formula  space group  case  functional  density of states within about 0.2 eV of the Fermi energy [states/eV per atom]  strain energy [meV/atom]  applied uniaxial stress (σ > 0 for tension) [GPa]
Au2Ni3Sn2  Cm  uniaxial strain ∥ [010]: -2.4%, transverse dimensions constant  PBE  0.633  5.086  -3.971